Computed values

Task: estimate the hybrid DFT (HSE06) result for KPd2O3 in R-3m (remark: or more).
Answer: HSE06-calculated hole mass mh along the highest-mass direction 50 m_0

Q: What does hybrid DFT (HSE06) give for YAl3N4 in No. 8 (remark: or more)?
A: The HSE06-calculated hole mass mh along the highest-mass direction is 50 m_0.

Task: estimate the hybrid DFT (HSE06) result for Ga8O5(BO4)(BO3)3 in Cm (remark: or more).
Answer: HSE06-calculated hole mass mh along the highest-mass direction 50 m_0

Q: What does hybrid DFT (HSE06) give for LaBi5O9 in Cm (remark: or more)?
A: The HSE06-calculated hole mass mh along the highest-mass direction is 50 m_0.